Calculated properties

When the reaction Mo(cyclo[C(CHCH3)CHCHCHCHCH])(PhEt)* → Mo(PhEt)* + cyclo[C(CHCH3)CHCHCHCHCH]* on Mo(321) (PhEt: ethylbenzene) is calculated with harmonic transition-state theory on rev-vdW-DF2 (remark: this method missed its lab check on barriers; close to its periodic image, so may depend on the cell's size; only an estimate, as no saddle converged), the decadic logarithm of the forward rate coefficient in s⁻¹ at 200 °C is -6.1, the decadic logarithm of the forward rate coefficient in s⁻¹ at 300 °C is -2.7 and the decadic logarithm of the forward rate coefficient in s⁻¹ at 400 °C is -0.2.

When NH2* → NH* + H* on Si-terminated TiSi(210) (b < c < a) is calculated with harmonic transition-state theory on RPBE//rev-vdW-DF2, the decadic logarithm of the forward rate coefficient in s⁻¹ at 200 °C is 3.5, the decadic logarithm of the forward rate coefficient in s⁻¹ at 300 °C is 5.2, the decadic logarithm of the forward rate coefficient in s⁻¹ at 400 °C is 6.4 and the base-10 logarithm of the per-site reverse rate constant in s⁻¹ at 300 °C and unit coverages is 2.1.